DFT results

AlZrAu2 (P4/mmm), cell parameters taken from Au2AgAl by PBEsol+SOC (remark: doubtful) => density of states within about 0.2 eV of the Fermi level 0.639 states/eV per atom
CoFeSrSi2 (I-4m2), biaxially strained by +2.25% in the (001) plane by DFT (r2SCAN) => density of states within about 0.2 eV of the Fermi level 0.522 states/eV per atom, energy relative to the unstrained cell 12.69 meV/atom, mean in-plane stress, positive in tension 5.394 GPa